{"compound": "bare Cu(111)", "system": "surface Cu atom (bonded to H and 9 Cu; level with the adsorbate-free surface's top heavy atom; one of 6 alike) beside the adsorbed product of the step SiH3* → SiH2* + H* (earlier: SiH4 dissociates at its bond to H), coverage 1.14 per nm²", "method": "r2SCAN ΔSCF on r2SCAN+rVV10 geometries", "remark": "its lab check passed, but had no case like this; the product may have lower forms", "core-level Cu 2p3/2 binding energy (from the Fermi level, calibrated to one measured line) [eV]": 932.66, "core-level Cu 2p3/2 binding-energy shift (relative to the substrate's own line) [eV]": -0.14, "initial-state part of the Cu 2p3/2 shift (relative to the substrate's own line) [eV]": -0.21, "final-state (screening) part of the Cu 2p3/2 shift (relative to the substrate's own line) [eV]": 0.07}